| compound | case | functional | remark | Bader effective charge of tantalum in the ground state [e] | Bader charge of Ta with the core hole (hole charge included) [e] | initial-state Ta 4f7/2 CLS range over like atoms (max − min) [eV] |
|---|---|---|---|---|---|---|
| bare Ta(110) | surface Ta atom (bonded to 10 Ta, and to Ru of the adsorbate; level with the adsorbate-free surface's top heavy atom; one of 2 alike) beside the adsorbed product of the step RuCp2 → Ru(C5H5)* + C5H5*, coverage 0.81 per nm² | r2SCAN on r2SCAN+rVV10 geometries | the product may have lower forms | 0.21 | -0.55 | 0.05 |